At the PBE0-D3(BJ)/SMD//B3LYP-D4 level, aqueous Si–O bond cleavage by H2O, assisted by H₃PO₄, in the low-k organosilicate model cluster Si(OSiH₃)(CH₃)₂-OSiH₃ (3 additional explicit water molecules, 1 M etchant, direct pathway without adduct formation) (remark: this method missed its lab check; the change with temperature is unreliable) shows a lg(k/s⁻¹) per bond from Eyring theory at 80 °C and c(etchant) = 1 mol/L of -3.9 and a lg(k/s⁻¹) per bond from Eyring theory at 160 °C and c(etchant) = 1 mol/L of -2.7.

According to RPBE on rescaled rev-vdW-DF2 geometries, O diffusion into the Al/Rh-terminated RhAl(110) surface (weakest-bound atom of a 5.3 atoms/nm² O adlayer (4 per supercell), from its preferred adsorption site to its preferred subsurface site in the top 2.15 Å, others still adsorbed) (remark: not checked against measurements) has an effective barrier for the overall process, ZPE not included of 2.41 eV.

According to PBE0-D3(BJ) on r2SCAN+rVV10 geometries, the reaction Si-O + H2O → Si-OH + H-O of one molecule with one Si-O bond in vitreous Al₂SiO₅ (one typical bond, r = 1.6 Å, θ(Si–O–Si) = 137°, nearest neighbors of attacked Si: 4 O, of leaving O: 2 Si) (remark: a learned potential made the glass) has a calculated Eg (Γ point, unreacted cell without the molecule) of 6.47 eV and a calculated supercell band gap at Γ with the unreacted molecule nearby of 6.45 eV.

According to harmonic transition-state theory on optB88-vdW//rev-vdW-DF2, CH₃C(CH₃)NH(ads) → CH₃C(CH₃)N(ads) + H(ads) on ε-TaN(101̄1) (N termination) (remark: the same calculation in rev-vdW-DF2 missed its lab check on barriers) has a log₁₀ of the forward rate constant kf (s⁻¹) at 200 °C of -0.5, a log₁₀ of the forward rate constant kf (s⁻¹) at 300 °C of 2.0, a log₁₀ of the forward rate constant kf (s⁻¹) at 400 °C of 3.7, a base-10 logarithm of the per-site reverse rate constant in s⁻¹ at 300 °C and unit coverages of -3.3 and a log₁₀ of the surface reaction probability per collision from the gas phase at 300 °C of 0.0.

According to ωB97M-V/SMD//B3LYP-D4, Ge–H bond scission by HF₂⁻(aq) in the Ge(GeH₃)₂F-H cluster model of germanium (3 extra explicit H2O, [etchant] = 1 M, associative pathway) (remark: this method missed its lab check; ωB97M-V's barriers for Ge and SiGe are far above those from measured etch rates) has a ΔG‡(25 °C, largest rise from reactants or any earlier minimum) of 118.2 kJ/mol, a lg(k/s⁻¹) per bond from Eyring theory at 25 °C and c(etchant) = 1 mol/L of -7.9 and a log10 k_Eyring (second order, per bond, k in L mol⁻¹ s⁻¹, dilute limit, 25 °C) of -7.9.

At the rev-vdW-DF2 level, the reaction H2O* → OH* + H* on Al-terminated γ-TiAl(110) (remark: not checked against measurements) shows a reaction energy with each species adsorbed separately of -1.29 eV.

According to RPBE//rev-vdW-DF2, CO adlayer on Si-terminated TaSi₂(101̄2) (1.53 nm² surface supercell) (remark: not checked against measurements; lies above a mixture of thinner and denser layers in rev-vdW-DF2) has a ΔE_ads per adsorbate (mean, 7.9 nm^-2, negative = exothermic) of -0.51 eV.

According to HSE06 ΔSCF on r2SCAN geometries, C incorporated on the O sublattice (C_O) in MgO (charge +4, atom: O with 1 C at 1.47 Å and 6 Mg at 2.15 to 2.46 Å, 1.5 Å from the defect) (remark: such values missed their lab check) has an O 1s core-level shift relative to the perfect crystal of 3.77 eV.

At the LAK + defect scattering theory level, B incorporated on the Si sublattice (B_Si) in VSi₂ [P6₂22, hexagonal] (remark: not checked against measurements; only the initial slope, as a whole at.% may add far less) shows a Δρ0,avg/c in the dilute limit of 9.55 μΩ cm per at.%.

According to r2SCAN+rVV10//rev-vdW-DF2, the carbon-depositing step CNH* → NH* + C* on mixed cobalt/silicon-terminated CoSi(100) (remark: the same calculation in rev-vdW-DF2 missed its lab check; the slab's lower magnetic state isn't used) has a forward barrier Ea,fwd, referenced to the adsorbed reactant of 1.91 eV.

According to RPBE//rev-vdW-DF2, Rh(acac) adsorbed on Rh(111) (acac: acetylacetonate) (remark: the same calculation in rev-vdW-DF2 missed its lab check) has a ΔE_form (ref. Rh(s), CH₄(g), H₂O(g), H₂(g)) of 7.61 eV.

At the harmonic transition-state theory on rev-vdW-DF2 level, the reaction CCN* → CN* + C* on Si-terminated C54-TiSi₂(111) (remark: this method missed its lab check on barriers; the surface itself rearranges) shows a log₁₀ of the forward rate constant kf (s⁻¹) at 200 °C of 3.4, a log₁₀ of the forward rate constant kf (s⁻¹) at 300 °C of 5.2, a log₁₀ of the forward rate constant kf (s⁻¹) at 400 °C of 6.5 and a base-10 logarithm of the per-site reverse rate constant in s⁻¹ at 300 °C and unit coverages of 8.8.

According to PBE0-D3(BJ)//ωB97X-D3(BJ), the gas-phase dissociative ionization e⁻ + SiCl2(OMe2) → SiCl(OMe2)⁺ + Cl + 2 e⁻ (remark: not checked against measurements) has a thermochemical threshold at 0 K of 10.32 eV.

According to rev-vdW-DF2, an adlayer of Cp on Si-terminated TiSi(210) (axes b < c < a) (0.97 nm² surface supercell) (remark: not checked against measurements; a forced packing, past saturation) has an average formation energy per adsorbed species at 5.1 per square nanometre, relative to CH₄ and H₂ in the gas phase of 5.93 eV.

At the r2SCAN+rVV10 level, an N atom (bonded to 3 C and Al) of intact adsorbed AlH3(NMe3) on bare RuAl(110) (coverage 1.00 per nm²) (remark: partly dissociated, with a bond stretched by over 18%) shows an internuclear distance of the nitrogen-carbon bond of 1.48 angstrom, an internuclear distance of the nitrogen-aluminum bond of 2.09 angstrom and a z coordinate relative to the highest non-hydrogen atom of the slab without adsorbate of 3.6 angstrom.

According to PBEsol + Landauer transport, B at the grain boundary of a Σ13 (431)[1̄11] symmetric tilt bicrystal of bcc Mo (interstitial solute, areal density 0.99 nm⁻²) (remark: the same calculation in r2SCAN missed its lab check on pure metals' clean boundaries; may not be converged) has a segregation-induced change in GB specific resistance of 0.001 fΩ m², a resistance–area product (RA) of 0.771 fΩ m², an average electron reflection coefficient of 48.6 % and a G/A (Landauer) of 0.6305 ×10¹⁵ S/m².